Simulation summary

At the DD-RSH-CAM level, a C interstitial (C$_{i}$) in Al$_4$Sb$_3$As in P-43m, No. 215 (an ordered alloy) (remark: the guest may have taken a host atom's site) shows a distance between C and its nearest neighbor Al in the +2 charge state of 2.03 Å.
According to DD-RSH-CAM, C on P's site in Ga3AlP4 in P-43m (an ordered alloy) has a distance between C and its nearest neighbor Al in the -1 charge state of 1.99 Å and a Δr(C) from the lattice site, q = -1 of 0.03 Å.